Mg$_{6}$SnO$_{8}$ (magnesium tin oxide) (Fm$\bar{3}$m, cubic), Al substitutional on Mg
functional: r2SCAN with HSE06 band edges
remark: further charges may be stable; The perfect crystal gains by a distortion that a defect or a carrier set off in another calculation, so it is probably unstable at 0 K, and these numbers are for the undistorted form
number of unpaired electrons in the +1 charge state: 0.00
number of unpaired electrons in the 0 charge state: 1